* amorphous multicomponent oxide with In, Ga and Zn cations in a mole ratio of 1:3:2, Ga atom (bonded to 4 O; 3.41 Å from the defect) at an O vacancy (charge +2; the missing O was bonded to 1 In, 2 Ga and 1 Zn; nearest metals In at 2.1 Å, Zn at 2.3 Å, Ga at 2.4 Å, Ga at 2.4 Å and In at 2.8 Å): HSE06 on r2SCAN geometries (remark: such values missed their lab check; a learned potential made the glass) ⁷¹Ga quadrupolar coupling constant C_Q -15.4 MHz
* amorphous multicomponent oxide with In, Ga and Zn cations in a mole ratio of 3:1:1, O atom (neighbours Ga at 1.86 Å (which has 4 O), Zn at 1.92 Å (4 O), In at 2.09 Å (6 O); 2.47 Å from the defect) at an O vacancy holding two H (charge 0; as two H on metals; the missing O was bonded to 1 In and 2 Ga; nearest metals Ga at 2.0 Å, Ga at 2.2 Å, In at 2.7 Å, In at 3.4 Å and In at 3.6 Å): LAK on r2SCAN geometries (remark: such values missed their lab check; a learned potential made the glass) ¹⁷O quadrupolar coupling constant C_Q 3.67 MHz, EFG tensor asymmetry 0.59
* Pt adatom on Au(100): transition-state theory on RPBE with r2SCAN+rVV10's prefactor (remark: the same calculation in r2SCAN+rVV10 missed its lab check on barriers) k_hop per path along the easiest direction (T = 25 °C) 1e-06 s⁻¹, k_hop per path along the easiest direction (T = 100 °C) 0.0051 s⁻¹, k_hop per path along the easiest direction (T = 250 °C) 83 s⁻¹, k_hop per path along the easiest direction (T = 400 °C) 18000 s⁻¹
* otherwise clean GaAs(111)A with the 2×2 reconstruction, reaction H2(g) + Cl* → H* + HCl(g) (exchange with a surface group; the molecule's H atom bonds to the surface group's Cl atom, and the rest of the molecule stays on the surface) at a surface Ga atom, a neighbouring As bears H, 1.66 nm² cell: ωB97M-V//r2SCAN+rVV10 (remark: not checked against measurements) activation energy (largest minimum-to-saddle rise) 1.16 eV, transition-state energy relative to the separated reactants 1.06 eV, reverse reaction barrier measured from an intermediate 0.68 eV, overall barrier height, largest energy difference between any state and a later, higher one, counting desorption 1.27 eV